Calculated properties

ZrTiTa4O8N4 (P-1); r2SCANh; atomic volume: 11 Å³/atom
RbNaAl2Te4 (P4/nbm); r2SCAN+rVV10; atomic volume: 31 Å³/atom